Simulation summary

PbMn2Ti3O12 (space group P-421m) / r²SCAN+U / energy above competing phases 59 meV/atom